HfO2 (hafnium oxide), Hf primary knock-on atom (PKA), m-phase (baddeleyite), a < b < c, β = 99°, 7 oxygen neighbours, supercell of 192 atoms at 0 K, launched ~3° off one bond's line, facing away from that neighbour, 16° from pointing at a bonded neighbour, angle to c 68°, closest approach of the path line 0.6 Å to the O atom 2.1 Å ahead, single 61.6 eV recoil event | HSE06 on r2SCAN geometries (remark: not checked against measurements) | stored defect energy after relaxation 9.45 eV
AlF3 (aluminum fluoride), F primary knock-on atom (PKA), α-AlF3, CN = 2 (Al), 176 atoms, 0 K, knock-on ~3° off a bond direction, heading into the bonded neighbour, 3° from the closest bond, θ_c = 124°, miss distance 0.1 Å to the Al atom 1.8 Å in front, one MD run with 56.3 eV PKA energy | r²SCAN (remark: not checked against measurements) | stored defect energy after relaxation 5.54 eV